DFT results

Within HSE06, Sc on Ga's site next to a vacancy of N in wurtzite GaN (P63mc) (charge -1, spin 1, about Cs symmetry, nucleus: Ga with 4 N at 1.94 to 1.95 Å, 5.08 Å from the atom with the most spin) (remark: the ground state is unsure; the sign means little, as η is near 1) is found to have a ⁶⁹Ga nuclear quadrupole coupling eQV_zz/h of -1.90 MHz and an EFG asymmetry parameter η of 0.95.